Computed values

At the DFT-PBEsol level, calcite-type FeCO3 (remark: doubtful: the run may have ended in a false, metastable or unconverged electronic or spin state) shows a density of states N(E) averaged over approximately EF ± 0.2 eV of 0.902 states/eV per atom and a near-EF spin polarization of -100 %.

At the DFT-r2SCAN level, the Ru-Pt-Pd-Ni compound RuPtPdNi (Pmmm, #47) shows a density of states N(E) averaged over approximately EF ± 0.2 eV of 1.389 states/eV per atom and an avg. Fermi velocity vF of 3.058 10⁵ m/s.

At the optB88-vdW level, TaWS4 (P-6m2) (at 1 GPa) shows a density of states N(E) averaged over approximately EF ± 0.2 eV of 0.394 states/eV per atom.

According to WC, the Cu-Ni compound Cu3Ni (I4/mmm, #139) (uniaxial ε_[100] = +2%, ε⊥ = 0) (remark: doubtful: the average over energy may be far from the value at the Fermi level itself, and can even change the other way) has a density of states N(E) averaged over approximately EF ± 0.2 eV of 0.473 states/eV per atom.